Calculated properties

1. Mg7Au2In (110) [P4/mmm, No. 123]: r²SCAN+rVV10 surface energy 0.91 J m-2
2. Nb2NiAs [P21/m]: r2SCAN cell volume per atom 15.4 Å³ per atom
3. ZrAuIn [F-43m]: r²SCAN+rVV10 net spin moment 0.00 μB per atom
4. Ti2GaSi3 [Amm2, No. 38]: r2SCAN root mean square Fermi velocity 4.59 10⁵ m/s, intraband plasma frequency for a-axis polarisation 3.00 eV, ω_p,b 4.52 eV, c-axis plasma frequency 2.70 eV
5. Li6Au (130) [Cmcm, No. 63]: PBEsol work function φ 3.10 eV
6. half-Heusler TiPdSn: strained cells' levels (r²SCAN, without spin-orbit coupling) deformation potential Ξ of the conduction band 0.9 eV
7. ordered Mg0.5Zn0.5SiP2 [I-4, No. 82]: r2SCAN density 2.82 g/cm³, energy relative to competing phases 16 meV atom⁻¹, energy of cohesion 3.71 eV/atom
8. Y3ScO6 [R3], (01-12) surface: r²SCAN+rVV10 surface energy 1.40 J m-2
9. La5Sn2Bi2 [Cmce, No. 64]: PBEsol density 7.61 g/cm³, energy relative to competing phases -18 meV atom⁻¹, density of states at the Fermi level 1.09 per eV per atom
10. Pb3CdSe4 [R-3m]: vdW-DF3-opt2 cell volume per atom 27.5 Å³ per atom
11. chalcopyrite BeSiAs2: Boltzmann equation in r²SCAN relative coherence contribution to the lattice thermal conductivity at 300 K (BTE, r2SCAN) 0.38 %, lattice thermal conductivity anisotropy ratio κ_max/κ_min at 300 K (BTE, r2SCAN) 1.01, lowest directional κ_L at 300 K (r2SCAN, phonon BTE) 123.53 W/mK, r2SCAN BTE mode-averaged phonon linewidth normalized by frequency at 300 K 0.21 %, mean κ_lat at T = 300 K obtained by solving the phonon Boltzmann equation with r2SCAN force constants 123.99 W/mK
12. Cu2BeGeS4 [I-42m]: strained cells' levels (r²SCAN, without spin-orbit coupling) DP constant for holes 1.6 eV